Simulation summary

We ran DFT (r2SCAN) on CaCuZn3 (Cmcm, No. 63) and found that its unscreened intraband plasma energy is 5.09 eV, its smallest principal Drude plasma energy ħω_p is 4.80 eV, its first (lowest) plasmon energy is 12.18 eV, its plasmonic quality factor −ε1/ε2 at 633 nm is 0.62, its percentage of solar radiation absorbed by an opaque slab is 29 % and its visible light transmission (VLT) through a 10 nm film is 26 %. When K2Cu2HfTe4 (C2/m) is calculated with r²SCAN+rVV10, the total DOS at the Fermi energy calculated with SOC is 0.11 per eV per atom. When Li2CeO3 (Cmmm, No. 65) is calculated with DFT (r2SCAN), the electron effective mass m* is 30.00 m0. We ran DFT (r2SCAN) on BaZrSi2O7 (P21/c) and found that its Si–O nearest-neighbor distance is 1.61 angstrom, its Zr–O nearest-neighbor distance is 2.03 angstrom and its Ba–O nearest-neighbor distance is 2.66 angstrom. When V12Zn3Ga (Pmmm, No. 47) is calculated with DFT (r2SCAN), the formation energy per atom is -0.08 eV/atom. When Ir2(SO4)3 (R-3, No. 148) is calculated with hybrid DFT (HSE06), the theoretical bandgap energy is 3.94 eV. When Fe2Pt (C2/m, No. 12) is calculated with DFT (r2SCAN), the formation energy per atom is -0.21 eV/atom. We ran r²SCAN+rVV10 on AuGaBrCl3 (P1, No. 1) and found that its electron DOS mass mde is 0.53 m0, its conduction band effective density of states Nc at 300 K is 9.6e+18 cm⁻³, its splitting between the lowest and second-lowest conduction bands is 1.13 eV, its hole effective mass is 1.2 m0, its density of states effective mass of holes is 2.1 m0 and its effective density of states for holes at T = 300 K is 7.6e+19 cm⁻³.